Calculated properties

With r2SCAN, we obtain for La3Pd12ThS16 (Fm-3) a magnetic moment of 0.00 μB per atom.

Calculations on Y2NiN (Cmcm) with r2SCAN yield a magnetic moment of 0.00 μB per atom.

Calculations on LiLa3GeS7 (P63) with r2SCAN+rVV10 yield a magnetic moment of 0.00 μB per atom.

Calculations on Cs2InIrTe2Se2 (R-3m) with r2SCAN+rVV10 yield a magnetic moment of 0.00 μB per atom.

With r2SCAN, we obtain for BaMn4FeGeAs2 (P4/mmm) (remark: the magnetic order is undecided) a magnetic moment of 0.31 μB per atom.

With r2SCAN, we obtain for NdNi4B (Imma) (remark: 4f moments left out) a magnetic moment of 0.00 μB per atom. In the lab, NdNi4B (phase not stated) shows a saturation moment per atom of 0.35 μB.

Calculations on NaBa2Sr2SiS4 (P-42m) with r2SCAN yield a magnetic moment of 0.00 μB per atom.

With r2SCAN+rVV10, we obtain for CsSc3Zr4N8 (P3m1) a magnetic moment of 0.00 μB per atom.

Calculations on Ti8C4N (R-3m) with r2SCAN yield a magnetic moment of 0.00 μB per atom.

With r2SCANh, we obtain for BiRhHf16Ti6O48 (Cmmm) a magnetic moment of 0.00 μB per atom.

With r2SCANh, we obtain for Cu6Cd5PtAl6S18 (Cm) a magnetic moment of 0.00 μB per atom.

With r2SCAN+rVV10, we obtain for Tl3BaCd2Cl3F6 (Cmcm) a magnetic moment of 0.00 μB per atom.

Calculations on Ta4Rh9Pt7 (P4/mmm) with PBEsol yield a magnetic moment of 0.00 μB per atom.

Calculations on Sc5Ta2N8 (C2/m) with r2SCAN yield a magnetic moment of 0.00 μB per atom.

Calculations on AlMoS3 (R-3) with r2SCAN yield a magnetic moment of 0.00 μB per atom.

With HSEsol, we obtain for Mg24In2Te13Se13 (R3) a magnetic moment of 0.00 μB per atom.

Calculations on WMoO6 (P-6) with r2SCAN+rVV10 yield a magnetic moment of 0.00 μB per atom.

With r2SCAN, we obtain for Al2GeSe (R-3m) a magnetic moment of 0.00 μB per atom.

With r2SCAN+U, we obtain for Li2MnSc2O5 (C2/m) a magnetic moment of 0.00 μB per atom.

Calculations on Sc2WO6 (C2/c) with r2SCAN yield a magnetic moment of 0.00 μB per atom.

Calculations on Mn4Al4Ge (P4/nmm) with r2SCAN (remark: the magnetic order is undecided) yield a magnetic moment of 0.00 μB per atom.

With r2SCAN, we obtain for Rb2Zn3Sn2S8 (C2) a magnetic moment of 0.00 μB per atom.

Calculations on Pr4Ni25 (P6/mmm) with r2SCAN (remark: 4f moments left out) yield a magnetic moment of 0.39 μB per atom.

With r2SCAN+rVV10, we obtain for Zr2Se3 (C2/m) a magnetic moment of 0.00 μB per atom.

With r2SCAN+rVV10, we obtain for AuAlF8 (Pccn) a magnetic moment of 0.00 μB per atom.

With PBEsol, we obtain for W4BeB4 (Cmcm) a magnetic moment of 0.00 μB per atom.

With r2SCAN+rVV10, we obtain for Na5In2Ga3O10 (I-4) a magnetic moment of 0.00 μB per atom.

Calculations on Na6Pt2O (Fm-3m) with r2SCAN yield a magnetic moment of 0.00 μB per atom.

Calculations on GaSbO4 (Pnc2) with r2SCAN+rVV10 yield a magnetic moment of 0.00 μB per atom.

With r2SCAN, we obtain for Ni2Pt (P21/m) a magnetic moment of 0.67 μB per atom.

Calculations on high-pressure orthorhombic WO2 with r2SCAN+U yield a magnetic moment of 0.00 μB per atom.

Calculations on CuInHfSe3 (Cmcm) with r2SCAN+rVV10 yield a magnetic moment of 0.00 μB per atom.